With LAK on r2SCAN geometries, we obtain for heavily doped InSb (F-43m) with 3.12% substitution of In by Si ([Si] = 4.5×10²⁰ cm⁻³) (periodically repeated neutral impurity, at the pure host's r2SCAN+rVV10 lattice constants, SOC not included) (remark: the same calculation in HSE06 missed its lab check) a BM shift (undoped host, RBA, same electron density n) of 0.936 eV, a m*_opt (undoped host, rigid bands, same electron concentration) of 0.185 m_e and an unscreened plasma frequency ħω_p (rigid-band model of the undoped host, same electron density) of 1.83 eV.
Calculations on the elementary step Si2H6* → SiH3SiH2* + H* on Br-covered Mo(110) with 3.6 preadsorbed Br atoms per nm² (lateral cell area: 1.12 nm²) with RPBE//rev-vdW-DF2 (remark: an adsorbate has partly split; it may split as it lands; a reactant or product has no intact minimum; further bonds break past the saddle) yield an ETS − EIS, with the adsorbed reactant as initial state of 0.05 eV.
With harmonic transition-state theory on rev-vdW-DF2, we obtain for the elementary step CH3CHCH2* + * → CH3CCH2* + H* on NiAl(100) with Al termination (remark: this method missed its lab check on barriers) a log10(k1/s⁻¹), forward step, T = 200 °C of 2.7, a log10(k1/s⁻¹), forward step, T = 300 °C of 4.6, a log10(k1/s⁻¹), forward step, T = 400 °C of 5.9, a log10 of the backward rate constant in site⁻¹ s⁻¹ at 300 °C and unit coverages of 4.2 and a base-10 logarithm of the reactive sticking coefficient at 300 °C of 0.0.
With rev-vdW-DF2, we obtain for Cl migration toward the surface in the Mo/Si-terminated tetragonal MoSi2(110) slab (1.9 Cl atoms/nm² coverage, out of the favoured site 2.15 to 4.3 Å below the surface into the favoured surface site) (remark: not checked against measurements; metastable, as a structure with a displaced host atom lies over 1 eV lower; a lower route may have been missed; the saddle leads to a state with a displaced host atom; not the effective barrier, as the route passes a lower minimum that would trap the atom) an ETS − EIS without zero-point energy of 0.33 eV.
Calculations on a Li–Al defect pair (LiGa–AlGa) in GaN (charge 0, spin 1, about C1 symmetry, nucleus: Ga with 4 N at 1.92 to 1.96 Å, 1.96 Å from the atom with the most spin) with HSE06 (remark: the isotropic part lacks core polarization) yield a gallium-69 contact hyperfine constant of -46.8 MHz and a dipolar hyperfine coupling T(⁶⁹Ga) (A∥ = A_iso + 2T) of 1.14 MHz.
Calculations on an O atom (neighbours Ga at 1.91 Å (which has 5 O), Ga at 2.13 Å (5 O), Ga at 2.23 Å (5 O), In at 2.25 Å (5 O)) in amorphous In-Ga-Zn oxide (In:Ga:Zn = 4:2:3) (defect-free, quenched sample 6, 1 eV broadening, energy scale calibrated to ZnO's measured peak) with r2SCAN with half a core hole (remark: such values missed their lab check; a learned potential made the glass) yield a photon energy at which the O K-edge absorption cross section first reaches 0.25 Mb of 532.14 eV, an intensity-weighted mean energy of the O K-edge absorption (528–548 eV) of 538.64 eV, an energy of the 1st of 3 peaks in the oxygen K-edge X-ray absorption spectrum of 534.9 eV, a position of the 2nd of 3 oxygen K-edge absorption peaks of 537.4 eV and an O K-edge photoabsorption peak location (no. 3 of 3) of 540.9 eV.
With LAK on r2SCAN geometries, we obtain for an O atom (bonded to 1 In, 1 Ga and 1 Zn; 2.12 Å from the defect) at an O vacancy (charge +2; the missing O was bonded to 1 Ga and 2 Zn; nearest metals Zn at 2.1 Å, Ga at 2.1 Å, Zn at 2.9 Å, In at 2.9 Å and Ga at 3.1 Å) in amorphous InGaZnO4 (cooled at 3 K/ps) (remark: such values missed their lab check; a learned potential made the glass; includes a lasting rearrangement of the glass) a ¹⁷O quadrupolar coupling constant C_Q of 3.99 MHz.
With optB88-vdW//rev-vdW-DF2, we obtain for the Ru(0001) surface step (CH3)3CNH2(a) → CH3C(CH2)(CH3)NH2(a) + H(a) (1.9 MeCp/nm² preadsorbed) (lateral cell area: 1.59 nm²) (remark: the same calculation in rev-vdW-DF2 missed its lab check on clean surfaces' barriers) an ETS − EIS, with the adsorbed reactant as initial state of 0.82 eV.
Calculations on an O atom (bonded to 1 In and 2 Ga at 1.85 to 2.16 Å) (the higher in coupling of 2 such) in amorphous indium gallium oxide with an atomic In:Ga ratio of 1:2 (undefected host, quenched structure no. 6) with HSE06 on r2SCAN geometries (remark: such values missed their lab check; a learned potential made the glass) yield a ¹⁷O quadrupolar coupling constant C_Q of 4.95 MHz.
With binary-encounter-Bethe (BEB) theory on G0W0 levels//ωB97X-D3(BJ), we obtain for gaseous SnMe3Cl (name: chlorotrimethyltin) (remark: not checked against measurements) a total cross section for ionization by electron impact at 12 eV of 0.587 Å², a total cross section for ionization by electron impact at 15 eV of 2.59 Å², a total cross section for ionization by electron impact at 20 eV of 6.94 Å², a total cross section for ionization by electron impact at 30 eV of 12.7 Å², a total cross section for ionization by electron impact at 50 eV of 16.8 Å² and a total cross section for ionization by electron impact at 70 eV of 17.3 Å².
Calculations on the surface step RhCl3* + B* → RhCl2* + BCl* on an Rh(111) slab carrying 23.8 preadsorbed B atoms per nm² (lateral cell area: 1.01 nm²) with harmonic transition-state theory on rev-vdW-DF2 (remark: this method missed its lab check on clean surfaces' barriers; the surface itself rearranges; the layer rearranges into a lower form than its reference; an adsorbed state may be short-lived; it may split as it lands; the layer has a lower arrangement that the search missed; the barrier may be too high, as the path starts above the reactants' lowest state; may be too fast, as any rise to the separated fragments isn't counted) yield a log10 of the forward rate constant in site⁻¹ s⁻¹ at 200 °C and unit coverages of -2.1, a log10 of the forward rate constant in site⁻¹ s⁻¹ at 300 °C and unit coverages of 0.4 and a log10 of the forward rate constant in site⁻¹ s⁻¹ at 400 °C and unit coverages of 2.2.
Calculations on the reaction ScCp2Cl* → ScCpCl* + (Cp)* on Al/Sc-terminated Al3Sc(111) precovered with 6.9 CH3 per nm² (lateral cell area: 2.03 nm²) with harmonic transition-state theory on r2SCAN+rVV10//rev-vdW-DF2 (remark: the same calculation in rev-vdW-DF2 missed its lab check on clean surfaces' barriers; the barrier may be far too high, as the path may not begin at the reactant's lowest pose; DFT didn't follow the whole path; may be too fast, as any rise to the separated fragments isn't counted) yield a log10(k1/s⁻¹), forward step, T = 200 °C of -7.3, a log10(k1/s⁻¹), forward step, T = 300 °C of -3.9, a log10(k1/s⁻¹), forward step, T = 400 °C of -1.5 and a log10 γ (reaction probability per gas-phase collision with the surface, no blocking by the layer, 300 °C) of -14.9.